optB88-vdW run on Ca₂CdPSb in #36, +1% [100] uniaxial strain finished: calculated smallest direct gap = 0.775 eV